With LAK, we obtain for LiCaP in Pm, #6 a density ρ of 2.22 g/cm^3 and an energy relative to competing phases of 37 meV atom⁻¹.